Calculations on an ultrathin sheet of CdCl2 [R-3m] (5 layers) with r2SCAN+D4 yield an E_vac − E_CBM of 4.03 eV.